{"compound": "Ti3PtS3Se5", "space_group": "P3m1", "method": "rev-vdW-DF2", "density of states within about 0.4 eV of the Fermi level [states/eV per atom]": 0.330}
{"compound": "MoNb₅", "space_group": "Cmmm, no. 65", "method": "r2SCAN+SOC", "density of states within about 0.4 eV of the Fermi level [states/eV per atom]": 1.150}
{"compound": "V₃NbCo₄", "space_group": "I4/mmm, no. 139", "method": "DFT-r2SCAN", "density of states within about 0.4 eV of the Fermi level [states/eV per atom]": 1.119, "highest zone-centre vibration of the computed cell [cm⁻¹]": 325.2, "energy of mixing from CoV and CoNb in the P4/mmm structure [meV/atom]": 33.15}
{"compound": "InScSr", "space_group": "P4/nmm, no. 129", "method": "DFT-PBEsol", "density of states within about 0.4 eV of the Fermi level [states/eV per atom]": 0.812}